Calculated properties

| Compound | Space group | Case | Theory | Ionization potential [eV] |
|---|---|---|---|---|
| (11-20) As3 In5 N1 Sb1 surface | R3m | film thickness 4.2 Å | SG4 | 5.1 |